First-principles data

With DD-PBE0, we obtain for self-trapped holes (a peroxide at charge +2) in amorphous InGaZnO4 of low density (4.75 g/cm³) (on atoms within a few Å of an O site at the top of the valence band, originally bonded to Zn at 1.85 Å, Zn at 1.91 Å, In at 2.08 Å) (remark: a learned potential made the glass; not checked against measurements, and a related check on crystals missed; a single hole may be bound too weakly; one site in one model; includes a lasting rearrangement of the glass) a double donor level (+2/+1) below Ec of 2.61 eV, a donor ionization energy (+1/0) of 2.81 eV, a double donor level (+2/+1) above Ev of 1.65 eV and a donor level (+1/0) above Ev of 1.44 eV.